Calculated properties

HfTi3In2Al2 [I4mm] / RPA@r2SCAN / energy of formation: -0.3 eV/atom
(1 0 0)-oriented monoclinic ordered In0.4Al0.6N surface [C2, #5], 3.6 Å film / PBEsol / surface energy: 2.1 J/m2
Chevrel-phase Mo3Te4, bromine replacing tellurium (BrTe) (3-fold site), 1 in 16 / MS-PBEl / computed widest gap near the Fermi level: 0.834 eV / computed gap between filled and empty levels: 0.000 eV; vs expt.: undoped Mo3Te4 (hR15, R-3): band gap = 0 eV (a metal, no gap)
monoclinic Co1 Li1 O4 P1 [C2/c, #15], neutral lithium-on-phosphorus antisite defect (LiP), 42-atom cell, from the pure elements / HSE06 (remark: doubtful: it includes the strain energy of another functional's geometry) / defect formation energy: 8.7 eV
monoclinic C1 Hf4 N5 Zr2 [C2/m, #12] / SOGGA (remark: doubtful: it includes the strain energy of another functional's geometry) / energy of formation: -1.8 eV/atom
(10-10)-oriented trigonal Au1 Cu1 Sn2 surface [P-3m1, #164], 11.0 Å film / r2SCAN / surface energy: 0.7 J/m2
Sc3Zn4Si2 [P-62m] / PBEsol / energy of formation: -0.6 eV/atom
hexagonal Fe1 N3 Sr3 [P63/m, #176] / r2SCAN / lattice constant a: 7.610 Å / lattice constant c: 5.286 Å
(1 0 0)-oriented orthorhombic Cd1 Pb4 S5 surface [Immm, #71], 8.2 Å film / HSE06 / surface energy: 0.3 J/m2
Rb2CdO2 [Pbcn], (010) surface, 9.5 Å film / SCAN / ionization energy: 3.1 eV
CoPt2Al4 [R-3m], (0001) surface, 20.3 Å film / PBEsol / surface energy: 1.5 J/m2
tetragonal ordered Hf2Ni2AlSb0.5As0.5 [I-4, #82] / HSE06 / bulk modulus: 142 GPa
triclinic Pt3 S5 Se5 Ti2 [P1, #1], bismuth replacing titanium (BiTi) (next to 3 S and 3 Se), 1 in 4 / PET-MAD-S 1.6+D3(BJ) (machine-learned potential) / substitution energy: 3.8 eV
In3 Zr1, (100) surface slab, about 11 Å thick, with Al for the outermost In / r2SCAN / computed band gap: 0.0 eV
Cd2Hg3ZnSe6 [P3m1], Br substituting for Se (next to 1 Cd and 3 Hg), 1 in 24 / r2SCAN / lattice constant a: 4.300 Å / lattice constant c: 21.37 Å / mean distance from the doped site to its 4 nearest neighbours: 2.954 Å / change in volume per atom: 1.263 %
(11-20)-oriented trigonal Ga2 Mg1 Ni2 Y1 surface [P-3m1, #164], 8.3 Å film / r2SCAN / density of states within about 0.2 eV of the Fermi level: 0.586 states/eV per atom